Computed values

EuZn₂PAs (P3m1), (112̄0) surface plane, 4.1 Å film | DFT (PBEsol) | electron affinity 3.15 eV
ordered Ga₀.₈Al₀.₂P (Imm2), (100) surface plane, 3.9 Å film | HSE06@PBE | electron affinity 3.44 eV
BiSbSeTe₂ (P2/m), sheet, 1 layer | r2SCAN+D3(BJ) | electron affinity 4.36 eV
ordered Mg₀.₆Zn₀.₄O (C2/m), (100) surface plane, 17.5 Å film | DFT (PBE) | electron affinity 3.88 eV
InGaAl₂P₄ (Cm), (010) surface plane, 9.8 Å film | vdW-DF-cx | electron affinity 4.38 eV
ScIn₃Te₄ (I4̄2m), (100) surface plane, 12.4 Å film | hybrid DFT (HSE06) | electron affinity 4.46 eV
ordered MoS₁.₅Se₀.₅ (P2₁/m), sheet, 3 layers | rev-vdW-DF2 (remark: doubtful) | electron affinity 4.27 eV
Al₂SiO₅ (Cmcm), (001) surface plane, 4.5 Å film | HSE06@PBE | electron affinity 2.05 eV
Cd3Se2Te (P63mc), (10-10) surface, 7.6 Å film | HSE06@PBE | electron affinity 4.05 eV
ordered AlP₀.₇₅As₀.₂₅ (R3m), (112̄0) surface plane, 3.9 Å film | HSE06+D3(BJ) | electron affinity 3.48 eV
Ba₂SnPbO₆ (I4/m), (100) surface plane, 11.8 Å film | SCAN | electron affinity 5.69 eV
HfSSe (C2/m), sheet, 2 layers | HSE06@PBE | electron affinity 4.84 eV